Calculated properties

Compound, System, Functional, Remark, Trap depth Ec − Et (0/2-) [eV], Trap depth Ec − Et (0/-) [eV], Trap depth Ec − Et (-/2-) [eV]
an interstitial O2 molecule in amorphous Ga-Zn oxide (Ga:Zn = 1:2), "at a site beside a void where it rests at charge 0 as a triplet O2 molecule, with O bonded to Zn at 2.46 Å, and O bonded to Zn at 2.36 Å", HISS, "a learned potential made the glass; not checked against measurements, and a related check on crystals missed; one site in one model", 1.36, 1.64, 1.09